Computed values

According to OFR2, intermetallic ZrInAl2 in I-4m2, tetragonal has a density of states within about 0.2 eV of the Fermi energy of 0.327 states/eV per atom and an avg. Fermi velocity vF of 6.381 10⁵ m/s. At the HSE06 level, the (100) facet of InAl2As3 (indium aluminum arsenide) in Pmn21, orthorhombic (12.3 Å slab) shows an electron affinity of 3.9 eV. According to r2SCAN, the intermetallic NbV4Mn5(101) surface in P4/mmm, tetragonal (11.3 Å slab) has a density of states within about 0.2 eV of the Fermi energy of 0.651 states/eV per atom. According to r2SCAN, Al2CoIr2MnTi2 in P-4m2, tetragonal (remark: doubtful) has a density of states within about 0.4 eV of the Fermi energy of 0.355 states/eV per atom and a largest local magnetic moment (spin contribution) of 1.501 μ_B. According to r2SCAN, the intermetallic ScPtGa(010) surface in Pnma, orthorhombic (8.7 Å slab) has a calculated energy gap of 0.0 eV. According to HSE06, Br5CdIInRb in P1, triclinic has an electron band mass of 0.55 m_0. At the PBEsol level, the (11-20) surface of Cd2HgSSe2 in P3m1 (6.4 Å film) shows an ionization potential of 5.6 eV. According to PET-MAD-S 1.6 (machine-learned potential), BaCa3Sn2Sb4 (barium calcium tin antimonide) in C2, monoclinic has an enthalpy of formation of -0.8 eV per atom.